clean Cu(111), F atom (bonded to Ga, and to Cu of the surface; one of 2 alike) of intact adsorbed GaF3, coverage 1.14 per nm²; PBEsol ΔSCF on r2SCAN+rVV10 geometries (remark: its lab check passed, but had no case like this); core-level F 1s binding energy (from the Fermi level, calibrated to one measured line) 683.30 eV
gaseous InMe, name: methylindium; binary-encounter-Bethe (BEB) theory on G0W0 levels//ωB97X-D3(BJ) (remark: not checked against measurements); electron energy at the peak of the ionization cross section 66 eV
Ag (Fm-3m, no. 225), Pd substituting for Ag at the (111) coherent twin boundary; RPBE on rescaled r2SCAN geometries (VASP) (remark: not checked against measurements); segregation energy (on the site nearest the fault plane, negative if bound) 0.011 eV; segregation energy (on the lowest site near the fault, negative if bound) 0.006 eV
Ge4Se3S (P-1, no. 2), Pt in an interstitial position, an ordered alloy; r2SCAN+rVV10; Bader charge of the Pt atom (defect charge +2) -0.30 e; Bader charge of the Pt atom (defect charge 0) -0.38 e